First-principles data

Calculations on the (110) facet of tetragonal WP (I4_1md, tetragonal) (4.5 Å film) with WC yield an E_vac − E_F of 4.92 eV.
With optB88-vdW, we obtain for the (100) facet of tetragonal GaZr2 (I4/mcm, tetragonal) (9.9 Å film) an E_vac − E_F of 2.81 eV.
With PBEsol, we obtain for the (11-20) facet of rhombohedral Hf2CN (R-3m, rhombohedral) (4.8 Å film) an E_vac − E_F of 3.58 eV.
With PBE, we obtain for the (10-10) facet of rhombohedral MoTiC2 (R-3m, rhombohedral) (4.4 Å film) an E_vac − E_F of 4.33 eV.
Calculations on the (110) facet of tetragonal ScLuP2 (P4/mmm, tetragonal) (5.4 Å film) with PBE yield an E_vac − E_F of 4.11 eV.
With r2SCAN, we obtain for the (11-20) facet of trigonal NbTaTiC3 (P3m1, trigonal) (6.2 Å film) an E_vac − E_F of 4.00 eV.
With PBEsol, we obtain for the (110) surface of PaSO (F-43m) (8.4 Å film) (remark: doubtful: the cells may differ in a second way, such as a distortion that only some of them made, so their differences needn't come from the stated change) an E_vac − E_F of 3.74 eV.
Calculations on the (10-10) facet of trigonal MoTiN2 (P-3m1, trigonal) (9.8 Å film) with revPBE yield an E_vac − E_F of 3.78 eV.
With PBE+D3(BJ), we obtain for an As dopant on a Te site (As_Te) (site 2 of 4) in a sheet of BiSbSeTe2 (1 in 8) (remark: doubtful) an E_vac − E_F of 5.09 eV.
With PBEsol, we obtain for the (110) facet of cubic PtZrSi (F-43m, cubic) (6.4 Å film) an E_vac − E_F of 3.96 eV.
With WC, we obtain for the (010) surface of Ti3NbCN3 (Cm) (6.0 Å film) an E_vac − E_F of 3.32 eV.
With PBEsol, we obtain for a (0001) surface slab of Co (about 14 Å thick, with Fe for the outermost Co) an E_vac − E_F of 5.04 eV.